- iridium oxide (IrO₂) in P4₂/mnm, migration of the S interstitial, at rest S takes a site of O and pushes that atom out, in the fastest direction, along [001]: r2SCAN + harmonic transition-state theory (remark: not checked against measurements; most of the impurity would be trapped at vacancies, so a measured diffusivity would be lower) common logarithm of the diffusion constant in m² s⁻¹ at 100 °C -25.3, common logarithm of the diffusion constant in m² s⁻¹ at 400 °C -16.8, common logarithm of the diffusion constant in m² s⁻¹ at 800 °C -12.9, Arrhenius activation energy E_a of diffusion at 400 °C 1.41 eV, log₁₀ of the diffusivity prefactor in m²/s at 400 °C -6.2
- TaN in P-62m, ε-phase structure, in shear on (11-20) along [0001], other stresses relaxed: r2SCAN meta-GGA (remark: not checked against measurements) γ_eng at τ_peak 17.5 %
- monoclinic hafnium oxide, complex formed by a F-on-O substitution and a Sc-on-Hf substitution, charge -1, spin 1/2, on the O site with 3 Hf at a mean 2.08 Å, about C1 symmetry, nucleus: Sc with 6 O at 2.05 to 2.31 Å and 1 F at 2.19 Å, part of the defect, 4.21 Å from the atom with the most spin: DD-PBE0 on HSE06 geometries (remark: not checked against measurements) eQV_zz/h at the ⁴⁵Sc nucleus -19.1 MHz
- SiH(CH3)3 adsorbed on Ir(111) precovered with 2.5 Me-amd per nm², 1.61 nm² cell, Me-amd: N,N'-dimethylacetamidinate: r2SCAN+rVV10//rev-vdW-DF2 (remark: the same calculation in rev-vdW-DF2 missed its lab check on clean surfaces) adsorption energy, with more negative values meaning stronger binding -0.65 eV